Pb4SSe3 (space group P21/m) by WC (remark: doubtful) → m_h* (harmonic average over directions) 0.121 mₑ
Ga2CuAu4 (space group Pbam, #55) by PBEsol → ΔH_f -0.1 eV per atom
EuOBr (space group P4/nmm, #129), (101) surface plane, 10.6 Å thick film by PBEsol → electronic density of states near the Fermi level (within about 0.2 eV) 1.740 states/eV per atom, spin polarisation in the vicinity of the Fermi level 99.99 %, largest atomic spin magnetic moment 6.126 μ_B
Al3Fe2 (space group I4/mmm, #139), (001) surface plane, 7.1 Å thick film by WC → electronic density of states near the Fermi level (within about 0.2 eV) 0.809 states/eV per atom, largest atomic spin magnetic moment 0.000 μ_B
Al4CuPd3La2 (space group P-4m2, #115), lithium-for-palladium substitution (LiPd) (4-fold site), substitution level 1/12 by AM05 → electronic density of states near the Fermi level (within about 0.4 eV) 0.731 states/eV per atom
ordered GaAs0.4Sb0.6 (space group Cm, #8), neutral vacancy on the arsenic sublattice (VAs) (site 2 of 2), 30-atom cell, chemical potentials of the pure elements by PET-OMat-S (machine-learned potential) → E_f 2.8 eV
ordered Sr2Si0.75Ge0.25O4 (space group P1, #1) by SevenNet-0+D3(BJ) (machine-learned potential) → polycrystalline transverse sound velocity 3.099 km s⁻¹, Θ_D (elastic) 423.2 K
NiBiF6 (space group R-3, #148), cadmium-for-nickel substitution (CdNi), substitution level 1/4 by r2SCAN+SOC (remark: doubtful: the cells may differ in a second way, such as a distortion that only some of them made, so their differences needn't come from the stated change) → net spin magnetization integrated over the cell 2.004 μ_B, largest atomic spin magnetic moment 0.883 μ_B